DFT results

Task: estimate the PBEsol on HSE06 geometries result for the model's only O atom bonded to one Si and one Zn in the amorphous SiO2 in a stack of amorphous SiO2 on amorphous InGaZnO4 (remark: atoms' shifts narrowly missed their lab check; one small model of the interface; includes this model's interface dipole).
Answer: initial-state O 1s core-level shift relative to the mean line inside amorphous InGaZnO₄ -1.10 eV

Q: What does r2SCAN on r2SCAN+rVV10 geometries give for a surface Ru atom (bonded to H and 9 Ru, and to Si of the adsorbate; 1.2 Å below the adsorbate-free surface's top heavy atom; one of 2 alike) beside reacted SiH3 (split into SiH2 (on O and Ru) and H (on Ru)) on Ru(0001) slab with an ordered (2×2) overlayer of O adatoms in threefold hcp positions (¼ monolayer) (at a coverage of 0.99/nm²) (remark: other products may be lower)?
A: The Ru Bader charge (ground state) is -0.05 e and the Bader atomic charge q(Ru) in the core-hole final state, hole charge counted is -0.34 e.